First-principles data

crystal; system; method; remark; log10 of the equilibrium fractional coverage by the intact molecule, ignoring reactions (250 °C)
(101) face of α-cristobalite (SiO2) bearing 4.9 chlorine atoms per square nanometer; butanethiol adsorbed, 1.63 nm² cell, gas at 10 Pa; transition-state theory on rev-vdW-DF2//r2SCAN+rVV10; not checked against measurements; -10.0
amorphous Al2O3 with 7.2 OH/nm²; "tetrakis(dimethylamido)molybdenum adsorbed on a full inhibitor layer of acetylacetone (enol) (bound by Hacac + OH* → C5H7O2* + H2O; 3.6 per nm²), 1.11 nm² cell, gas at 10 Pa"; transition-state theory on HSE06-D3(BJ)//r2SCAN+rVV10; "not checked against measurements; one patch of a glass that a learned potential made; the slab has a lower form; with estimated vibrations"; -8.9
amorphous Si3N4 with 4.3 NH2 and 4.3 NH per nm²; "HfCl4 adsorbed on a full inhibitor layer of 1,2-ethanedithiol (bound by ethanedithiol + NH2* → C2H5S2* + NH3; 3.4 per nm²), 1.16 nm² cell, gas at 10 Pa"; transition-state theory on r2SCAN+rVV10; "not checked against measurements; one patch of a glass that a learned potential made; the reference layer relaxed to a lower form; the slab has a lower form; with estimated vibrations"; -2.0
clean Mo(110) surface; "dicarbonyl(methylcyclopentadienyl)(nitrosyl)molybdenum adsorbed on a full inhibitor layer of acetic acid (bound by AcOH → C2H3O* + O* + ½ H2; 3.9 per nm²), 1.54 nm² cell, gas at 10 Pa"; transition-state theory on rev-vdW-DF2//r2SCAN+rVV10; "not checked against measurements; with estimated vibrations"; -8.7
clean Ru(0001) surface; bis(tert-butylimido)bis(dimethylamido)molybdenum adsorbed, 1.57 nm² cell, gas at 10 Pa; transition-state theory on r2SCAN+rVV10; -; 0.0
TiN (100), bare; tetrakis(dimethylamido)molybdenum adsorbed, 1.16 nm² cell, gas at 10 Pa; transition-state theory on rev-vdW-DF2//r2SCAN+rVV10; "not checked against measurements; crowded by its periodic images"; 0.0
clean W(110) surface; "tetrakis(dimethylamido)zirconium adsorbed on a full inhibitor layer of acetic acid (bound by AcOH → C2H3O2* + ½ H2; 7.4 per nm²), less one molecule per cell,, 1.48 nm² cell, gas at 10 Pa"; transition-state theory on r2SCAN+rVV10; "not checked against measurements; with estimated vibrations"; -10.5
Cu2O(100) with 5.6 bridging OH/nm² (model of native copper oxide); tetrakis(dimethylamido)titanium adsorbed, 1.43 nm² cell, gas at 10 Pa; transition-state theory on rev-vdW-DF2//r2SCAN+rVV10; not checked against measurements; -6.8
hydroxylated monoclinic ZrO2(-111), with 4.5 bridging OH per nm²; butanal adsorbed, 1.33 nm² cell, gas at 10 Pa; transition-state theory on r2SCAN+rVV10; "not checked against measurements; includes a rearrangement of the surface"; -2.8
chlorinated m-HfO2(-111) (2.3 terminal Cl/nm², 6.9 bridging Cl/nm²); bis(ethylcyclopentadienyl)ruthenium adsorbed, 1.31 nm² cell, gas at 10 Pa; transition-state theory on optB88-vdW//r2SCAN+rVV10; "not checked against measurements; includes the strain of a crowded layer"; -5.9